Calculations on Ti on a lattice site in diamond (C) (electrically neutral) with hybrid DFT (HSE06) (remark: from a small supercell, whose images affect the defect strongly) yield a distance from Ti to C (the 3 nearest C) of 1.78 Å, a stretching force constant between Ti and C (the 3 nearest C) of 34.3 eV/Å², a distance from Ti to C (the 4th nearest C) of 2.06 Å and a stretching force constant between Ti and C (the 4th nearest C) of 12.9 eV/Å².